Computed values

Formula  Symmetry  Case  Theory  Remark  Overall reaction energy, normalized per atom removed [eV]
bulk solid HfF4  C2/c  etch reaction HfF4(s) + NH3(g) → HfF3(NH2)(g) + HF(g)  r²SCAN+rVV10  -  3.92
bulk solid GaF3  R-3c  etch reaction GaF3(s) + 2 NH3(g) → GaF(NH2)2(g) + 2 HF(g)  RPBE//r²SCAN+rVV10  only r2SCAN+rVV10 has a lab check's verdict  1.94
fluorinated monoclinic ZrO2(-111), with 18.0 F per nm²  -  reaction Zr* + 4 F* + 4 HI(g) → Zr vacancy + ZrI4(g) + 4 HF(g) at a top Zr atom (originally bonded to 6 F; already out on the surface, 6.4 Å from its lattice site), in a rebuilt form of the surface, 1.33 nm² cell  rev-vdW-DF2//r²SCAN+rVV10  r2SCAN+rVV10 missed its lab check on which materials etch; the surface has many rebuilt forms, and lower ones may exist; the surface is metastable, as it has a lower form  3.33
α-AlF3(01-12) at its fivefold-coordinated site  -  reaction Al* + 3 F* + 2 iPrOH(g) → Al vacancy + AlF(OiPr)2(g) + 2 HF(g) at a top Al atom (originally bonded to 5 F), lateral cell area of 1.92 nm²  RPBE//r²SCAN+rVV10  r2SCAN+rVV10 missed its lab check on which materials etch  4.37
NiF2(110) slab  -  reaction Ni* + 2 F* + 2 HBr(g) → Ni vacancy + NiBr2(g) + 2 HF(g) at a top Ni atom (originally bonded to 5 F), lateral cell area of 1.20 nm²  rev-vdW-DF2//r²SCAN+rVV10  r2SCAN+rVV10 missed its lab check on which materials etch; its electronic state is in doubt  2.62
5-fold site on the ScF3(100) surface  -  reaction Sc* + 3 F* + 2 H2O(g) → Sc vacancy + ScF(OH)2(g) + 2 HF(g) at a top Sc atom (originally bonded to 5 F), lateral cell area of 1.62 nm²  HSE06-D3(BJ)//r²SCAN+rVV10  r2SCAN+rVV10 missed its lab check on which materials etch; includes a rearrangement of the surface; the vacancy's form may be peculiar to r2SCAN+rVV10  7.00
SrF2(111)  -  reaction Sr* + 2 F* + 2 NH3(g) → Sr vacancy + SrF2(NH3)2(g) at a top Sr atom (originally bonded to 7 F), 1.29 nm² cell  ωB97M-V//r²SCAN+rVV10  not checked against measurements  5.20
F-terminated bixbyite Y2O3(111) (3.1 F nm⁻²)  -  reaction Y* + 3 F* + SiI4(g) → Y vacancy + YF2I(g) + SiFI3(g) at a top Y atom (originally bonded to 3 O and 3 F), lateral cell area of 1.94 nm²  rev-vdW-DF2//r²SCAN+rVV10  r2SCAN+rVV10 missed its lab check on which materials etch  7.49
CuCl(110) slab  -  reaction Cu* + Cl* + pyridine(g) → Cu vacancy + CuCl(py)(g) (py = pyridine) at a top Cu atom (originally bonded to 3 Cl), lateral cell area of 1.60 nm²  HSE06-D3(BJ)//r²SCAN+rVV10  not checked against measurements; the whole slab distorted, so it may not be the real surface  0.98
fluorinated anatase TiO2(101), with 10.3 F per nm²  -  reaction Ti* + 4 F* + 4 HCOOH(g) → Ti vacancy + Ti(HCOO)4(g) + 4 HF(g) at a top Ti atom (originally bonded to 4 O and 2 F), 1.16 nm² cell  RPBE//r²SCAN+rVV10  r2SCAN+rVV10 missed its lab check on which materials etch  3.77
ZnF2(110) + 1 ZnF2 unit  -  reaction Zn* + 2 F* + 2 H(Me2amd)(g) → Zn(Me2amd)2(g) + 2 HF(g) (Me2amd = N,N'-dimethylacetamidinate) at the added Zn atom (originally bonded to 5 F), lateral cell area of 1.65 nm²  ωB97M-V//r²SCAN+rVV10  r2SCAN+rVV10 missed its lab check on which materials etch  2.37
Fe(110) with an adatom  -  reaction Fe* + 2 HCl(g) + 2 NH3(g) → FeCl2(NH3)2(g) + H2(g) at the added Fe atom (originally bonded to 4 Fe), 1.44 nm² cell  RPBE//r²SCAN+rVV10  not checked against measurements  -1.69